Simulation summary

Crystal  Symmetry  Case  Theory  Remark  Result  lab value
B3N2As  P3m1  neutral B vacancy (site 3 of 6), 48-atom cell, from the pure elements  r2SCAN+rVV10  -  E_f -3.21 eV  -
Ta3Mo13  Amm2  Nb substituting for Ta (site 1 of 2), 1 in 6  DFT (r2SCAN)  -  ΔE_sub 0.16 eV  -
MoBr3  Pmmn  I substituting for Br (site 1 of 4), 1 in 24  r2SCAN+rVV10  -  total spin magnetic moment of the cell 0.000 μ_B; maximum site-projected spin moment 2.050 μ_B  -
LaPSe  Pnma  -  DFT (PBEsol)  -  formation energy -1.53 eV per atom  -
ZrRhGe  Pnma  (010) surface, 4.0 Å film  vdW-DF2  doubtful: the average over energy may be far from the value at the Fermi level itself, and can even change the other way  electronic DOS in a window of about ±0.2 eV centered on the Fermi energy 0.815 states/eV per atom  -
tetragonal IrRhTi4 (110)  No. 123  8.6 Å film  DFT (PBEsol)  -  E_vac − EF 4.20 eV  -
orthorhombic Pt3Sb2 (110)  No. 72  11.1 Å film  r2SCAN+D3(BJ)  -  E_vac − EF 4.56 eV  -
Pb5SSe3Te  I4mm  (100) surface, 4.3 Å film  BLYP  -  computed direct band gap 1.556 eV  -
tetragonal Ag2Pt3W  No. 123  -  revTPSS  -  volume 15.6 A^3/atom  -
orthorhombic IrRuScZr  No. 44  -  MS-B86bl  -  volume 17.0 A^3/atom  -
hexagonal Bi2SnZr6 (10-10)  No. 189  6.7 Å film  DFT (PBEsol)  -  electronic DOS in a window of about ±0.2 eV centered on the Fermi energy 1.328 states/eV per atom  -
A15 SnTa3  -  Au_Sn center, 1 in 8  DFT (PBEsol)  -  ΔE_sub 0.36 eV  -
monoclinic Nb2NiS6  No. 12  ultrathin sheet, 1 layer  rVV10  -  formation energy -0.86 eV per atom  -
HfSe8TiV2  -  neutral Va_Se center (next to 2 Hf and 1 V) in a sheet, 36-atom cell  HISS  doubtful  total spin magnetic moment of the cell 8.898 μ_B  -
trigonal HfPd2PtTe8  No. 156  -  DFT (r2SCAN)  -  unit-cell parameter a 4.036 Å; unit cell dimension c 23.67 Å  -
tetragonal B4Y  No. 127  Sc_Y center, 1 in 8  r2SCAN+SOC  -  electronic DOS in a window of about ±0.4 eV centered on the Fermi energy 0.114 states/eV per atom  -
tetragonal CuGe2PdSr (100)  No. 119  6.5 Å film  DFT (PBEsol)  -  E_vac − EF 3.78 eV  -
tetragonal O5SiSr3  No. 130  Ir_Sr center (6-fold site), 1 in 12  BLYP  doubtful: it includes the strain energy of another functional's geometry  ΔE_sub 7.99 eV  -
CaPt2AlSi  P4/nmm  -  DFT (PBEsol)  -  bulk modulus 125 GPa  -
monoclinic Ge9Si2Sn5  No. 8  neutral v_Ge center (site 7 of 9), 48-atom cell  hybrid DFT (HSE06)  -  electronic DOS in a window of about ±0.4 eV centered on the Fermi energy 0.124 states/eV per atom  -
tetragonal Ba2CuO4 (001)  No. 139  19.1 Å film  DFT (r2SCAN)  doubtful  surface energy γ 0.40 J m⁻²  -
chalcopyrite As2CdSi  -  -  DFT (r2SCAN)  -  volumetric mass density 5.033 g/cm^3; mean nearest-neighbour distance 2.436 Å; unit-cell parameter a 5.918 Å; unit cell dimension c 10.94 Å; mean bond length at the As site for 4-fold coordination 2.507 Å  density = 5.12 g/cm³ (chalcopyrite, 298 K, X-ray), a = 5.884, c = 10.882 Å (chalcopyrite, 298 K)
orthorhombic HgS2Zn (110)  No. 31  10.6 Å film  DFT-LDA  -  electron affinity χ 5.25 eV  -
rhombohedral AgF6Na2Sc  No. 146  neutral Ag_Na center (site 1 of 2), 30-atom cell  DD-RSH-CAM  -  computed largest energy gap near the Fermi level 8.512 eV; computed HOMO-LUMO energy gap ΔEHL 8.512 eV  -